First-principles data

Hf2ZrGeSi2N8 (space group C2) by r2SCAN+rVV10 (remark: doubtful: it includes the strain energy of another functional's geometry) => ΔE_mix vs. I212121 HfGeSiN4 and I212121 HfZrSiN4 40.69 meV/atom